Computed values

PBEsol run on MnAg2I6 [Fm-3m] finished: formation enthalpy = -0.04 eV/atom